Simulation summary

Calculations on V_N in beta-N4Si3 (6h N site, charge +1, no free-carrier scattering, 1e20 defects/cm³, 300 K, relaxation-time approximation) with PBEsol (partly with r2SCAN force constants) + T-matrix and Boltzmann transport (remark: the same calculation in r2SCAN missed its lab check on dopants that give free carriers; the defect's scattering is probably a little low; this method makes the pure crystal's conductivity far too high; a lower structure may have been missed; this charge state may not be the stable one) yield a phonon frequency at 50% cumulative lattice thermal conductivity of 4.0 THz and a phonon mean free path at 50% cumulative thermal conductivity of 88 nm. Calculations on Ca on Ga's site in zinc-blende GaAs (space group F-43m) (charge -1, no free-carrier scattering, 1e20 defects/cm³, 300 K, relaxation-time approximation) with PBEsol (partly with r2SCAN force constants) + T-matrix and Boltzmann transport (remark: the same calculation in r2SCAN missed its lab check on dopants that give free carriers; the defect's scattering is probably a little low; from a small supercell, whose images affect the defect strongly) yield a phonon frequency at 50% cumulative lattice thermal conductivity of 2.0 THz and a phonon mean free path at 50% cumulative thermal conductivity of 79 nm. Calculations on Ge on As's site in zinc-blende InAs (space group F-43m) (charge -1, no free-carrier scattering, 1e20 defects/cm³, 300 K, relaxation-time approximation) with r2SCAN + T-matrix and Boltzmann transport (remark: this method missed its lab check on dopants that give free carriers; the defect's scattering is probably a little low; the change in the bonds probably reaches beyond the atoms calculated; the host's gap nearly or wholly closes in this functional) yield a phonon frequency at 50% cumulative lattice thermal conductivity of 1.1 THz and a phonon mean free path at 50% cumulative thermal conductivity of 400 nm. With r2SCAN + T-matrix and Boltzmann transport, we obtain for Mn substituting for C in 3C-CSi (relaxation time approximation at 300 K, 1 × 10²⁰ defects per cm³ in the +1 charge state, 2 unpaired spins each, manganese displaced to an interstitial-like position next to its vacated site, excluding scattering by free carriers) (remark: this method missed its lab check on dopants that give free carriers; the defect's scattering is probably a little low; leaves out scattering by the defect's spin or reorientation; may not be converged in the phonon mesh) a phonon frequency at 50% cumulative lattice thermal conductivity of 1.9 THz and a phonon mean free path at 50% cumulative thermal conductivity of 4400 nm.